We ran HSEsol on ScGaAlN3 (scandium gallium aluminum nitride) (I4mm) and found that its computed E_gap is 1.9 eV.